First-principles data

Within B2GP-PLYP-D3(BJ)//ωB97X-D3(BJ), the gas-phase dissociative ionization e⁻ + IrO2H2 → IrO2H + H⁺ + 2 e⁻ (remark: not checked against measurements) is found to have a thermochemical threshold Eth(0 K) of 15.16 eV. Within r2SCAN-D4//ωB97X-D3(BJ), the gas-phase dissociative ionization e⁻ + Ru(EtCp)Et(CO) → RuEt(CO) + EtCp⁺ + 2 e⁻ (remark: not checked against measurements; a ground state's spin is unsure) is found to have a thermochemical threshold Eth(0 K) of 11.72 eV. Within B2GP-PLYP-D3(BJ)//ωB97X-D3(BJ), the gas-phase dissociative ionization e⁻ + WCl4(OH) → WCl3(OH)⁺ + Cl + 2 e⁻ (remark: not checked against measurements) is found to have a thermochemical threshold Eth(0 K) of 10.82 eV. Within PBE0-D3(BJ)//ωB97X-D3(BJ), the gas-phase dissociative ionization e⁻ + AlH(iBu) → Al(iBu) + H⁺ + 2 e⁻ (remark: not checked against measurements) is found to have a thermochemical threshold Eth(0 K) of 15.72 eV. the gas-phase dissociative ionization e⁻ + WPhCl5 → WPhCl4⁺ + Cl + 2 e⁻ was studied in ωB97M-V//ωB97X-D3(BJ) (remark: not checked against measurements), where its thermochemical threshold Eth(0 K) equals 9.68 eV. the gas-phase dissociative ionization e⁻ + PtCl3 → PtCl2⁺ + Cl + 2 e⁻ was studied in CCSD(T)//ωB97X-D3(BJ) (remark: not checked against measurements), where its thermochemical threshold Eth(0 K) equals 12.42 eV. Within ωB97M-V//ωB97X-D3(BJ), electron-impact dissociative attachment of MoH5 gas forming MoH4 and H⁻ (remark: not checked against measurements) is found to have a thermochemical threshold Eth(0 K) of 1.31 eV. the gas-phase electron-impact dissociative ionization e + Ti(SH)2 → Ti(SH)⁺ + SH + 2e was studied in ωB97M-V//ωB97X-D3(BJ) (remark: not checked against measurements), where its thermochemical threshold Eth(0 K) equals 10.34 eV. ZrClBr2⁻ formation by electron attachment to gas-phase ZrClBr3 with loss of a neutral bromine atom was studied in CCSD(T)//ωB97X-D3(BJ) (remark: not checked against measurements; a ground state's spin is unsure), where its thermochemical threshold Eth(0 K) equals 2.76 eV. Within ωB97M-V//ωB97X-D3(BJ), the gas-phase ion-pair formation e⁻ + TiF4(SMe2) → TiF4⁻ + Me2S⁺ + e⁻ (remark: not checked against measurements) is found to have a thermochemical threshold Eth(0 K) of 7.33 eV. Within r2SCAN-D4//ωB97X-D3(BJ), the electron-induced dipolar dissociation of gaseous CF2Br into Br⁻ and CF2⁺ (remark: not checked against measurements) is found to have a thermochemical threshold Eth(0 K) of 9.52 eV. the electron-induced dipolar dissociation of gaseous SiH2I into I⁻ and SiH2⁺ was studied in B2GP-PLYP-D3(BJ)//ωB97X-D3(BJ) (remark: not checked against measurements), where its thermochemical threshold Eth(0 K) equals 8.33 eV. the gas-phase dissociative ionization e⁻ + Ga(CF3)3 → Ga(CF3)2 + CF3⁺ + 2 e⁻ was studied in PBE0-D3(BJ)//ωB97X-D3(BJ) (remark: not checked against measurements), where its thermochemical threshold Eth(0 K) equals 11.85 eV. the process e⁻ + BCl2(NSi2H6) → BCl2 + NSi2H6⁻ (dissociative attachment, gas phase) was studied in r2SCAN-D4//ωB97X-D3(BJ) (remark: not checked against measurements), where its thermochemical threshold Eth(0 K) equals 2.56 eV. Within ωB97M-V//ωB97X-D3(BJ), the gas-phase ion-pair formation e⁻ + SnMe3Cl → SnMe3⁺ + Cl⁻ + e⁻ (remark: not checked against measurements) is found to have a thermochemical threshold Eth(0 K) of 7.00 eV. Within PBE0-D3(BJ)//ωB97X-D3(BJ), electron-impact dissociative attachment of InHF gas forming InF and H⁻ (remark: not checked against measurements) is found to have a thermochemical threshold Eth(0 K) of 0.12 eV. Within B2GP-PLYP-D3(BJ)//ωB97X-D3(BJ), the gas-phase dissociative ionization e⁻ + GaMe3(NCMe) → GaMe2(NCMe) + CH3⁺ + 2 e⁻ (NCMe: acetonitrile) (remark: not checked against measurements) is found to have a thermochemical threshold Eth(0 K) of 13.05 eV. Within B2GP-PLYP-D3(BJ)//ωB97X-D3(BJ), the gas-phase dissociative ionization e⁻ + LaS → La⁺ + S + 2 e⁻ (remark: not checked against measurements; an atom's spin-orbit lowering may be too small) is found to have a thermochemical threshold Eth(0 K) of 11.48 eV. Within CCSD(T)//ωB97X-D3(BJ), the gas-phase ion-pair formation e⁻ + EtCHO → CH3CHCHO⁺ + H⁻ + e⁻ (parent molecule: propanal) (remark: not checked against measurements) is found to have a thermochemical threshold Eth(0 K) of 11.81 eV. Within r2SCAN-D4//ωB97X-D3(BJ), the gas-phase dissociative electron attachment e⁻ + SiH(OH)2 → SiH(OH)⁻ + OH (remark: not checked against measurements) is found to have a thermochemical threshold Eth(0 K) of 3.59 eV. Within PBE0-D3(BJ)//ωB97X-D3(BJ), the process e⁻ + WF5(OH) → WF5 + OH⁻ (dissociative attachment, gas phase) (remark: not checked against measurements) is found to have a thermochemical threshold Eth(0 K) of 2.48 eV. Within B2GP-PLYP-D3(BJ)//ωB97X-D3(BJ), the gas-phase dissociative electron attachment e⁻ + MoCp(NO) → MoCp⁻ + NO (remark: not checked against measurements; a ground state's spin is unsure) is found to have a thermochemical threshold Eth(0 K) of 2.30 eV. the gas-phase dissociative electron attachment e⁻ + HfF2(NMe2)2 → HfF(NMe2)2⁻ + F was studied in ωB97M-V//ωB97X-D3(BJ) (remark: not checked against measurements), where its thermochemical threshold Eth(0 K) equals 6.64 eV. dissociative electron ionisation of an isolated C2F molecule into CF⁺, atomic carbon and 2 outgoing electrons (parent molecule: fluoroethynyl radical) was studied in B2GP-PLYP-D3(BJ)//ωB97X-D3(BJ) (remark: not checked against measurements), where its thermochemical threshold Eth(0 K) equals 14.36 eV.